Relaxed structures from a DFT study of these cases:
- a Si vacancy with 2 N in place of 2 C beside it near the interface of nitrided SiO2 on the polar faces of 4H-SiC
- a Si vacancy near the interface of nitrided SiO2 on the polar faces of 4H-SiC

They can include metastable forms and reference structures, such as a clean host or a free molecule. Learned potentials proposed many of the starting structures, and made any amorphous part.

A periodic cell (C81H3N15O62Si121, charge -2), relaxed in r2SCAN:
282
Lattice="11.0972 0 0 -0.4268 11.089 0 -0.4669 -0.38 26.8402" pbc="T T T"
C 7.986 0.703 0.546
C 2.024 2.06 0.721
C 3.284 7.29 0.702
C 0.205 7.95 0.693
C 10.127 2.941 0.803
C 6.336 6.519 0.763
N 5.002 1.378 0.926
C 1.212 5.059 0.869
N 8.372 8.787 0.891
N 5.402 9.567 0.871
N 2.447 10.25 0.945
N 10.542 10.972 0.901
N 7.091 3.61 0.97
N 4.189 4.285 0.975
N 9.247 5.826 1.007
Si 9.728 1.136 1.323
Si 5.023 7.855 1.298
Si 1.991 8.552 1.346
Si 10.043 9.29 1.311
Si 7.101 10.008 1.269
Si 1.574 0.324 1.376
Si 6.678 1.904 1.36
Si 3.756 2.589 1.378
Si 0.761 3.333 1.44
Si 8.772 4.138 1.442
Si 5.838 4.778 1.446
Si 2.941 5.516 1.438
Si 8.045 7.077 1.417
Si 4.136 10.759 1.377
Si -0.161 6.252 1.477
C 9.682 1.135 3.219
C 6.709 1.856 3.243
C 4.99 7.774 3.205
C 1.989 8.498 3.236
C 10.123 9.241 3.216
C 7.125 10.031 3.19
C 1.575 0.378 3.255
C 3.71 2.59 3.264
C 0.742 3.333 3.298
C 8.826 4.089 3.3
C 5.852 4.831 3.303
C 2.879 5.566 3.297
C -0.122 6.29 3.32
C 7.977 7.059 3.283
C 4.138 10.735 3.257
Si 6.272 0.142 3.893
Si 3.28 0.868 3.913
Si 0.3 1.602 3.906
Si 8.404 2.354 3.903
Si 5.426 3.091 3.908
Si 2.451 3.83 3.927
Si 10.543 4.564 3.933
Si 7.552 5.33 3.935
Si 4.579 6.063 3.92
Si 1.588 6.788 3.924
Si 9.687 7.54 3.92
Si 6.696 8.299 3.875
Si 3.707 9.008 3.881
Si 0.719 9.741 3.893
Si 8.834 10.489 3.861
C 6.27 0.139 5.787
C 3.281 0.87 5.798
C 0.301 1.602 5.789
C 8.41 2.352 5.787
C 5.434 3.095 5.782
C 2.445 3.834 5.796
C 10.542 4.574 5.797
C 7.552 5.327 5.806
C 4.576 6.064 5.799
C 1.586 6.791 5.805
C 9.684 7.54 5.796
C 6.69 8.284 5.774
C 3.708 9.005 5.779
C 0.724 9.737 5.781
C 8.831 10.482 5.757
Si 9.689 1.112 6.412
Si 6.702 1.863 6.431
Si 3.729 2.6 6.421
Si 0.73 3.338 6.42
Si 8.831 4.087 6.42
Si 5.847 4.823 6.438
Si 2.872 5.559 6.437
Si -0.131 6.305 6.426
Si 7.975 7.052 6.432
Si 4.989 7.785 6.435
Si 2.005 8.515 6.441
Si 10.113 9.262 6.427
Si 7.124 10.001 6.422
Si 4.134 10.731 6.435
Si 1.577 0.364 6.452
C 1.578 0.353 8.34
C 9.686 1.108 8.278
C 6.7 1.865 8.309
C 3.741 2.6 8.264
C 0.721 3.344 8.266
C 8.823 4.094 8.283
C 5.84 4.822 8.315
C 2.874 5.556 8.304
C -0.136 6.316 8.292
C 7.976 7.049 8.313
C 4.988 7.779 8.317
C 2.006 8.514 8.326
C 10.113 9.267 8.306
C 7.123 9.997 8.306
C 4.133 10.727 8.319
Si 7.98 0.635 8.95
Si 2.037 2.107 8.934
Si 10.102 2.843 8.873
Si 7.125 3.596 8.947
Si 1.157 5.087 8.917
Si 9.266 5.81 8.941
Si -0.139 -0.103 8.981
Si 4.979 1.371 8.95
Si 4.132 4.308 8.979
Si 6.267 6.546 8.957
Si 3.282 7.273 8.977
Si 0.291 8.036 8.952
Si 8.409 8.775 8.956
Si 5.415 9.499 8.968
Si 2.439 10.226 9.011
C 2.078 2.23 10.674
C 10.097 2.825 10.711
N 10.305 10.931 10.722
C 7.97 0.646 10.836
C 4.958 1.353 10.837
C 7.135 3.599 10.833
C 1.142 5.146 10.767
C 9.275 5.812 10.834
C 6.279 6.551 10.844
C 0.292 8.096 10.847
C 8.414 8.773 10.843
N 2.604 10.055 10.759
C 4.167 4.33 10.878
C 3.277 7.262 10.876
C 5.42 9.491 10.862
Si 0.77 3.312 11.158
Si 9.728 1.124 11.409
Si 6.671 1.868 11.443
Si 8.877 4.057 11.437
Si 7.988 7.052 11.444
Si 3.63 2.578 11.472
Si 5.861 4.828 11.484
Si 2.842 5.531 11.493
Si -0.115 6.321 11.487
Si 4.984 7.756 11.499
Si 2.01 8.543 11.475
Si 10.117 9.343 11.458
Si 7.119 10.006 11.461
Si 4.093 10.717 11.459
C 0.73 3.333 12.884
C 9.74 1.168 13.296
C 6.677 1.891 13.312
C 7.998 7.065 13.31
C 7.111 10.019 13.349
C 3.674 2.617 13.409
C 8.901 4.061 13.352
C 5.902 4.84 13.397
C 2.823 5.518 13.429
C -0.134 6.281 13.43
C 4.967 7.733 13.422
C 1.964 8.529 13.366
C 10.123 9.342 13.372
C 4.099 10.724 13.359
Si 6.24 0.166 13.938
C 1.557 0.452 13.904
Si 0.398 1.823 13.922
Si 8.423 2.356 13.893
Si 2.198 3.749 13.905
Si -0.366 4.395 13.896
Si 7.657 5.332 13.92
Si 9.684 7.609 13.943
Si 3.673 8.998 13.937
Si 8.823 10.569 13.929
Si 5.406 3.131 13.985
Si 4.547 5.972 14.049
Si 6.698 8.274 13.972
Si 3.268 0.897 14.089
Si 1.562 6.749 14.062
Si 0.725 9.826 14.115
C 0.709 3.385 15.206
O 8.43 2.188 15.542
O 7.928 5.451 15.547
H 6.713 8.264 15.455
O 3.488 8.908 15.568
O 8.602 10.733 15.58
N 6.351 0.409 15.695
O 3.735 0.989 15.701
O 4.561 5.692 15.703
N 9.505 7.766 15.672
N 5.438 3.125 15.762
N 1.627 6.756 15.864
N 0.736 9.353 15.87
Si 7.973 0.753 16.167
Si 5.141 1.487 16.31
H 0.694 3.389 16.297
Si 2.132 8.394 16.296
Si 8.976 6.316 16.42
Si 5.025 4.501 16.719
O 10.325 5.425 16.735
Si -0.612 8.734 16.721
Si 0.602 6.219 17.167
O 6.114 5.175 17.74
O 7.972 0.875 17.759
O 3.925 3.932 17.825
O 8.222 6.776 17.755
O 0.014 7.632 17.764
O 2.618 8.339 17.83
O 5.017 1.556 17.945
O 9.751 9.644 17.86
Si 6.875 6.357 18.516
O 1.157 5.619 18.611
Si 4.029 2.589 18.733
O 5.957 7.686 18.688
O 0.284 0.638 18.822
O 2.558 1.945 18.925
Si 7.638 0.397 19.248
Si 10.009 10.46 19.216
Si 2.478 8.82 19.341
O 2.063 10.382 19.337
O 6.044 10.35 19.312
Si 1.742 0.714 19.527
Si 5.541 8.851 19.728
O 9.011 -0.221 19.804
O 7.428 5.833 19.944
Si 0.682 6.364 20.005
O 3.954 8.792 20.002
O 7.402 1.737 20.127
O 10.138 6.218 20.127
O 1.447 7.816 20.108
O 4.594 2.825 20.23
O -0.382 9.806 20.57
Si 8.798 5.525 20.743
O 8.917 3.894 20.851
O 1.454 0.851 21.139
O 6.237 8.463 21.133
Si 7.908 2.71 21.325
O 1.179 5.641 21.387
Si 5.118 2.62 21.735
Si 0.221 10.686 21.812
O 6.54 3.387 21.897
O 5.433 1.076 22.149
O 8.569 6.119 22.224
O 7.622 10.417 22.168
O 8.636 1.842 22.491
Si 6.616 9.207 22.495
O 10.544 0.09 22.758
O 3.99 3.118 22.768
O 1.261 9.918 22.796
Si 8.983 0.341 22.996
Si 1.283 5.779 22.986
O 5.322 9.815 23.244
O 2.334 6.921 23.441
O 7.331 8.153 23.446
Si 5.286 0.242 23.528
O 1.829 4.373 23.546
Si 7.725 6.6 23.491
O 6.391 5.698 23.67
O -0.104 6.123 23.733
O 3.727 0.224 23.873
Si 3.18 3.664 24.043
Si 2.035 10.364 24.154
O 8.638 0.023 24.566
O 4.58 7.32 24.672
O 6.151 0.87 24.767
O 4.191 4.687 24.785
Si 5.29 5.868 24.832
O 8.632 6.532 24.808
Si 2.982 7.523 24.786
O 2.565 9.059 24.922
O 1.507 0.137 25.122
O 2.643 2.536 25.07
Si 10.123 6.051 25.099
O -0.055 2.161 25.212
O 8.271 2.37 25.347
Si 7.609 0.865 25.516
O 9.979 4.468 25.458
Si 1.421 1.654 25.692
Si 9.734 2.911 25.831
O 2.529 6.706 26.119
O -0.292 7.149 26.117
O 6.122 5.882 26.207
H 0.791 4.684 26.619

A periodic cell (C81H3N15O62Si121, charge -1, net moment 1 μB), relaxed in r2SCAN:
282
Lattice="11.0972 0 0 -0.4268 11.089 0 -0.4669 -0.38 26.8402" pbc="T T T"
C 7.985 0.703 0.546
C 2.023 2.059 0.72
C 3.282 7.29 0.7
C 0.204 7.949 0.692
C 10.126 2.941 0.802
C 6.336 6.518 0.761
N 5.001 1.378 0.927
C 1.21 5.058 0.869
N 8.371 8.787 0.893
N 5.401 9.568 0.872
N 2.445 10.251 0.947
N 10.54 10.972 0.903
N 7.089 3.609 0.972
N 4.188 4.284 0.977
N 9.245 5.825 1.009
Si 9.726 1.136 1.317
Si 5.022 7.855 1.29
Si 1.989 8.552 1.342
Si 10.042 9.29 1.306
Si 7.1 10.008 1.263
Si 1.573 0.325 1.371
Si 6.677 1.903 1.356
Si 3.753 2.588 1.372
Si 0.759 3.332 1.435
Si 8.771 4.137 1.437
Si 5.837 4.778 1.442
Si 2.939 5.516 1.433
Si 8.044 7.077 1.412
Si 4.134 10.759 1.372
Si -0.163 6.251 1.472
C 9.68 1.135 3.22
C 6.707 1.856 3.244
C 4.988 7.774 3.203
C 1.987 8.499 3.237
C 10.122 9.241 3.217
C 7.124 10.03 3.19
C 1.573 0.378 3.257
C 3.708 2.59 3.265
C 0.74 3.333 3.299
C 8.825 4.089 3.3
C 5.851 4.83 3.303
C 2.877 5.566 3.297
C -0.124 6.29 3.32
C 7.975 7.058 3.283
C 4.136 10.735 3.257
Si 6.271 0.141 3.888
Si 3.279 0.868 3.907
Si 0.298 1.602 3.9
Si 8.402 2.354 3.897
Si 5.424 3.091 3.903
Si 2.449 3.831 3.919
Si 10.541 4.564 3.927
Si 7.551 5.33 3.929
Si 4.578 6.064 3.914
Si 1.587 6.788 3.918
Si 9.685 7.54 3.914
Si 6.694 8.299 3.869
Si 3.706 9.007 3.875
Si 0.718 9.741 3.888
Si 8.832 10.488 3.856
C 6.269 0.138 5.787
C 3.279 0.87 5.801
C 0.299 1.603 5.791
C 8.407 2.351 5.787
C 5.431 3.094 5.784
C 2.444 3.835 5.795
C 10.54 4.574 5.798
C 7.551 5.326 5.805
C 4.575 6.064 5.797
C 1.584 6.792 5.804
C 9.683 7.539 5.795
C 6.689 8.284 5.773
C 3.707 9.004 5.778
C 0.722 9.738 5.785
C 8.829 10.481 5.757
Si 1.574 0.363 6.441
Si 9.684 1.11 6.405
Si 6.701 1.86 6.425
Si 3.727 2.602 6.41
Si 0.728 3.341 6.406
Si 8.827 4.086 6.414
Si 5.846 4.824 6.43
Si 2.871 5.562 6.426
Si -0.133 6.307 6.418
Si 7.973 7.051 6.426
Si 4.989 7.785 6.429
Si 2.005 8.514 6.435
Si 10.11 9.26 6.421
Si 7.122 9.999 6.416
Si 4.135 10.729 6.428
C 9.682 1.106 8.277
C 6.696 1.863 8.31
C 3.737 2.603 8.27
C 0.723 3.346 8.268
C 8.822 4.092 8.281
C 5.841 4.821 8.313
C 2.874 5.559 8.301
C -0.137 6.315 8.29
C 7.974 7.046 8.312
C 4.988 7.778 8.316
C 2.005 8.514 8.325
C 10.111 9.264 8.306
C 7.122 9.995 8.305
C 4.133 10.726 8.32
C 1.573 0.348 8.352
Si 7.976 0.631 8.946
Si 4.983 1.367 8.948
Si 2.029 2.096 8.871
Si 10.093 2.84 8.865
Si 7.125 3.593 8.943
Si 1.157 5.097 8.901
Si 9.264 5.809 8.938
Si 0.29 8.035 8.949
Si -0.154 -0.111 8.978
Si 4.138 4.318 8.963
Si 6.267 6.546 8.953
Si 3.284 7.276 8.973
Si 8.406 8.772 8.953
Si 5.417 9.496 8.965
Si 2.446 10.217 9.01
C 2.096 2.297 10.657
C 10.089 2.817 10.709
N 10.315 10.936 10.725
C 7.968 0.641 10.835
C 4.959 1.345 10.841
C 7.132 3.593 10.833
C 1.149 5.14 10.76
C 9.275 5.807 10.834
C 6.274 6.543 10.844
C 0.293 8.089 10.846
C 8.414 8.77 10.842
N 2.6 10.066 10.763
C 4.151 4.323 10.87
C 3.277 7.262 10.873
C 5.421 9.486 10.861
Si 0.716 3.355 11.176
Si 9.718 1.115 11.415
Si 6.678 1.863 11.45
Si 8.868 4.058 11.443
Si 7.986 7.049 11.446
Si 3.691 2.584 11.511
Si 5.863 4.822 11.487
Si 2.843 5.539 11.501
Si -0.121 6.321 11.492
Si 4.985 7.752 11.503
Si 2.01 8.543 11.476
Si 10.117 9.339 11.46
Si 7.12 9.999 11.465
Si 4.101 10.704 11.464
C 0.732 3.325 12.894
C 9.74 1.165 13.298
C 6.679 1.888 13.315
C 7.999 7.063 13.308
C 3.681 2.616 13.416
C 8.902 4.057 13.355
C 5.902 4.836 13.397
C 2.822 5.516 13.43
C -0.131 6.277 13.431
C 4.968 7.729 13.423
C 1.966 8.527 13.362
C 10.125 9.341 13.368
C 7.112 10.015 13.351
C 4.105 10.72 13.36
Si 6.245 0.162 13.947
C 1.567 0.453 13.867
Si 0.394 1.818 13.929
Si 8.423 2.352 13.902
Si 2.201 3.751 13.913
Si -0.369 4.395 13.908
Si 7.66 5.333 13.925
Si 9.683 7.609 13.947
Si 3.675 8.994 13.94
Si 8.821 10.564 13.935
Si 5.42 3.131 14.001
Si 6.699 8.271 13.977
Si 3.28 0.889 14.091
Si 4.548 5.971 14.056
Si 1.563 6.752 14.069
Si 0.727 9.819 14.111
C 0.712 3.377 15.209
O 8.432 2.184 15.546
O 7.935 5.452 15.546
H 6.712 8.26 15.459
O 3.487 8.914 15.566
O 8.601 10.733 15.58
N 6.35 0.408 15.698
O 3.732 0.987 15.698
O 4.557 5.684 15.702
N 9.504 7.774 15.668
N 5.438 3.122 15.768
N 1.629 6.765 15.862
N 0.736 9.364 15.859
Si 7.973 0.75 16.179
Si 5.138 1.483 16.32
H 0.701 3.38 16.299
Si 2.132 8.404 16.302
Si 8.979 6.321 16.425
Si 5.028 4.502 16.731
O 10.334 5.432 16.72
Si -0.615 8.746 16.719
Si 0.604 6.228 17.172
O 6.121 5.182 17.734
O 7.967 0.874 17.766
O 3.928 3.93 17.829
O 8.225 6.781 17.755
O 0.016 7.643 17.753
O 2.614 8.353 17.831
O 5.008 1.552 17.948
O 9.755 9.658 17.853
Si 6.879 6.363 18.523
O 1.158 5.627 18.609
Si 4.028 2.59 18.746
O 5.96 7.69 18.688
O 0.286 0.643 18.825
O 2.556 1.951 18.935
Si 10.012 10.464 19.22
Si 7.638 0.396 19.261
Si 2.479 8.826 19.349
O 2.067 10.389 19.341
O 6.042 10.352 19.316
Si 1.741 0.719 19.539
Si 5.543 8.852 19.734
O 9.012 -0.229 19.805
O 7.434 5.832 19.943
Si 0.685 6.364 20.013
O 3.955 8.789 20.002
O 7.409 1.739 20.132
O 10.142 6.218 20.125
O 1.446 7.818 20.105
O 4.605 2.828 20.235
O -0.376 9.805 20.567
Si 8.803 5.526 20.748
O 8.922 3.896 20.856
O 1.451 0.85 21.148
O 6.239 8.461 21.136
Si 7.915 2.712 21.333
O 1.185 5.64 21.389
Si 5.124 2.621 21.743
Si 0.221 10.68 21.817
O 6.546 3.386 21.906
O 5.435 1.075 22.151
O 8.572 6.127 22.225
O 7.611 10.425 22.168
O 8.647 1.843 22.495
Si 6.613 9.209 22.499
O 10.541 0.074 22.762
O 3.992 3.118 22.771
O 1.263 9.911 22.798
Si 8.983 0.339 22.998
Si 1.288 5.779 22.989
O 5.316 9.812 23.246
O 2.341 6.92 23.442
O 7.335 8.16 23.449
Si 5.283 0.239 23.529
Si 7.727 6.606 23.491
O 1.831 4.373 23.55
O 6.391 5.705 23.669
O -0.1 6.125 23.733
O 3.723 0.225 23.873
Si 3.183 3.664 24.046
Si 2.035 10.361 24.156
O 8.637 0.022 24.569
O 4.582 7.322 24.689
O 6.147 0.867 24.771
O 4.193 4.687 24.79
Si 5.292 5.867 24.832
O 8.632 6.533 24.809
Si 2.984 7.524 24.788
O 2.566 9.059 24.928
O 1.506 0.135 25.124
O 2.645 2.537 25.076
Si 10.124 6.052 25.095
O -0.056 2.161 25.212
O 8.267 2.372 25.349
Si 7.606 0.866 25.512
O 9.979 4.469 25.462
Si 1.421 1.654 25.687
Si 9.732 2.912 25.826
O 2.523 6.705 26.12
O -0.292 7.148 26.119
O 6.127 5.874 26.209
H 0.788 4.683 26.619

A periodic cell (C81H3N15O62Si121), relaxed in r2SCAN:
282
Lattice="11.0972 0 0 -0.4268 11.089 0 -0.4669 -0.38 26.8402" pbc="T T T"
C 7.983 0.697 0.547
C 2.021 2.054 0.721
C 3.281 7.285 0.701
C 0.203 7.943 0.693
C 10.125 2.935 0.802
C 6.336 6.512 0.761
N 5 1.372 0.929
C 1.21 5.052 0.871
N 8.37 8.781 0.895
N 5.4 9.562 0.874
N 2.444 10.244 0.949
N 10.539 10.966 0.905
N 7.089 3.603 0.975
N 4.187 4.278 0.98
N 9.244 5.819 1.012
Si 9.725 1.131 1.315
Si 5.022 7.848 1.287
Si 1.988 8.546 1.341
Si 10.042 9.284 1.303
Si 7.099 10.003 1.26
Si 1.571 0.319 1.368
Si 6.676 1.897 1.354
Si 3.752 2.582 1.37
Si 0.758 3.326 1.433
Si 8.771 4.131 1.436
Si 5.836 4.772 1.44
Si 2.939 5.51 1.431
Si 8.044 7.071 1.411
Si 4.133 10.753 1.369
Si -0.164 6.245 1.471
C 9.679 1.128 3.221
C 6.705 1.85 3.246
C 4.987 7.767 3.204
C 1.986 8.493 3.239
C 10.121 9.234 3.219
C 7.122 10.024 3.191
C 1.572 0.372 3.258
C 3.706 2.583 3.267
C 0.739 3.326 3.301
C 8.824 4.082 3.303
C 5.849 4.823 3.306
C 2.876 5.559 3.299
C -0.125 6.282 3.322
C 7.975 7.052 3.285
C 4.135 10.728 3.258
Si 6.269 0.135 3.884
Si 3.277 0.861 3.903
Si 0.296 1.595 3.896
Si 8.401 2.347 3.894
Si 5.422 3.084 3.901
Si 2.448 3.824 3.917
Si 10.54 4.556 3.925
Si 7.55 5.323 3.926
Si 4.577 6.057 3.91
Si 1.586 6.781 3.915
Si 9.684 7.533 3.912
Si 6.693 8.292 3.865
Si 3.705 9 3.871
Si 0.716 9.735 3.885
Si 8.83 10.481 3.852
C 6.267 0.132 5.787
C 3.277 0.863 5.803
C 0.297 1.595 5.793
C 8.405 2.344 5.788
C 5.428 3.087 5.787
C 2.441 3.828 5.799
C 10.54 4.565 5.803
C 7.55 5.318 5.806
C 4.572 6.056 5.799
C 1.582 6.785 5.806
C 9.682 7.53 5.799
C 6.688 8.276 5.774
C 3.705 8.998 5.779
C 0.721 9.731 5.787
C 8.828 10.474 5.758
Si 1.573 0.357 6.434
Si 9.681 1.102 6.399
Si 6.699 1.853 6.419
Si 3.724 2.594 6.406
Si 0.727 3.331 6.403
Si 8.825 4.079 6.409
Si 5.844 4.817 6.425
Si 2.869 5.555 6.422
Si -0.133 6.298 6.416
Si 7.971 7.043 6.421
Si 4.988 7.778 6.423
Si 2.004 8.508 6.429
Si 10.108 9.253 6.416
Si 7.12 9.992 6.41
Si 4.133 10.721 6.422
C 9.679 1.098 8.277
C 6.695 1.858 8.309
C 3.734 2.596 8.276
C 0.722 3.335 8.277
C 8.82 4.085 8.283
C 5.839 4.815 8.313
C 2.87 5.551 8.305
C -0.136 6.304 8.296
C 7.973 7.038 8.313
C 4.986 7.771 8.315
C 2.003 8.507 8.326
C 10.109 9.255 8.307
C 7.119 9.988 8.303
C 4.131 10.72 8.32
C 1.57 0.339 8.355
Si 7.971 0.623 8.938
Si 4.984 1.361 8.941
Si 2.029 2.084 8.875
Si 10.088 2.831 8.859
Si 7.123 3.587 8.938
Si 1.157 5.082 8.9
Si 9.262 5.802 8.934
Si 6.265 6.54 8.948
Si 0.288 8.026 8.942
Si 8.402 8.764 8.945
Si 10.939 -0.119 8.971
Si 4.138 4.314 8.957
Si 3.283 7.269 8.965
Si 5.415 9.489 8.957
Si 2.446 10.21 9.002
C 2.099 2.286 10.672
C 10.085 2.806 10.71
N 10.312 10.928 10.726
C 7.961 0.634 10.833
C 4.959 1.344 10.838
C 7.132 3.589 10.833
C 1.153 5.122 10.777
C 9.273 5.801 10.836
C 6.27 6.539 10.843
C 0.291 8.077 10.844
C 8.407 8.764 10.838
N 2.595 10.063 10.763
C 4.152 4.324 10.869
C 3.275 7.256 10.871
C 5.417 9.481 10.859
Si 0.706 3.315 11.175
Si 9.705 1.104 11.402
Si 6.678 1.862 11.445
Si 8.865 4.056 11.439
Si 7.982 7.045 11.441
Si 10.106 9.328 11.443
Si 4.102 10.701 11.449
Si 3.699 2.584 11.505
Si 5.868 4.821 11.488
Si 2.848 5.536 11.502
Si -0.127 6.315 11.495
Si 4.983 7.748 11.499
Si 2.009 8.536 11.46
Si 7.114 9.994 11.458
C 0.734 3.347 12.905
C 9.732 1.166 13.293
C 6.677 1.892 13.313
C 7.996 7.069 13.306
C 1.966 8.536 13.35
C 7.105 10.017 13.347
C 4.1 10.73 13.349
C 3.685 2.63 13.412
C 8.901 4.06 13.356
C 5.904 4.843 13.399
C 2.823 5.526 13.434
C -0.133 6.284 13.438
C 4.964 7.736 13.423
C 10.12 9.348 13.356
Si 6.246 0.169 13.946
C 1.562 0.478 13.906
Si 0.343 1.839 13.92
Si 8.413 2.358 13.904
Si 2.214 3.768 13.911
Si -0.383 4.419 13.912
Si 7.661 5.341 13.928
Si 9.675 7.613 13.946
Si 3.676 9.002 13.934
Si 8.808 10.564 13.934
Si 5.43 3.142 14.008
Si 6.695 8.274 13.978
Si 3.327 0.916 14.09
Si 4.552 5.978 14.063
Si 1.564 6.763 14.073
Si 0.711 9.778 14.094
C 0.711 3.393 15.2
O 8.431 2.184 15.544
O 7.95 5.461 15.544
H 6.71 8.263 15.46
O 3.482 8.949 15.559
O 8.595 10.738 15.576
N 6.341 0.414 15.695
O 3.72 0.996 15.697
O 4.554 5.688 15.704
N 9.501 7.795 15.663
N 5.434 3.127 15.77
N 0.731 9.401 15.837
N 1.632 6.802 15.859
Si 7.965 0.753 16.187
Si 5.135 1.492 16.33
H 0.692 3.321 16.288
Si 2.136 8.436 16.306
Si 8.987 6.337 16.427
Si 5.032 4.512 16.741
O 10.354 5.457 16.699
Si -0.63 8.777 16.715
Si 0.611 6.26 17.178
O 6.136 5.194 17.724
O 0.021 7.682 17.737
O 7.955 0.879 17.768
O 3.934 3.939 17.834
O 8.238 6.791 17.756
O 2.603 8.405 17.831
O 9.752 9.693 17.843
O 4.996 1.556 17.951
Si 6.89 6.37 18.529
O 1.162 5.657 18.605
O 5.974 7.698 18.685
O 0.308 0.65 18.815
Si 4.032 2.604 18.765
O 2.558 1.973 18.953
Si 10.023 10.485 19.222
Si 7.641 0.408 19.274
O 6.053 10.357 19.325
Si 2.486 8.849 19.365
O 2.091 10.415 19.373
Si 1.748 0.738 19.56
Si 5.556 8.854 19.741
O 9.026 -0.201 19.805
O 7.446 5.83 19.939
Si 0.691 6.377 20.026
O 3.967 8.784 19.998
O 7.413 1.757 20.133
O 10.15 6.226 20.123
O 1.449 7.833 20.101
O 4.626 2.844 20.239
O -0.367 9.815 20.559
Si 8.812 5.533 20.757
O 8.933 3.904 20.868
O 6.249 8.454 21.139
O 1.434 0.869 21.161
Si 7.925 2.72 21.344
O 1.196 5.649 21.391
Si 5.135 2.63 21.754
Si 0.221 10.683 21.824
O 6.558 3.393 21.919
O 5.441 1.081 22.15
O 8.573 6.146 22.224
O 7.606 10.43 22.163
O 8.659 1.842 22.495
Si 6.614 9.21 22.503
O 10.537 0.055 22.77
O 3.996 3.122 22.773
O 1.271 9.912 22.792
Si 8.981 0.335 23.001
Si 1.294 5.78 22.996
O 5.309 9.812 23.238
O 2.346 6.921 23.446
Si 5.282 0.241 23.526
Si 7.727 6.614 23.496
O 7.336 8.168 23.46
O 1.833 4.372 23.551
O 6.392 5.711 23.668
O -0.098 6.123 23.733
O 3.722 0.23 23.868
Si 3.185 3.665 24.05
Si 2.039 10.362 24.154
O 8.633 0.017 24.569
O 4.586 7.322 24.702
O 6.144 0.863 24.772
O 4.195 4.687 24.795
Si 5.295 5.867 24.834
O 8.634 6.532 24.812
Si 2.988 7.525 24.793
O 2.572 9.062 24.929
O 1.506 0.133 25.122
O 2.646 2.537 25.079
Si 10.125 6.048 25.095
O -0.056 2.157 25.212
O 8.266 2.368 25.351
Si 7.603 0.862 25.511
O 9.98 4.466 25.464
Si 1.421 1.651 25.684
Si 9.731 2.909 25.824
O 2.519 6.705 26.122
O -0.291 7.142 26.122
O 6.133 5.867 26.211
H 0.786 4.677 26.621
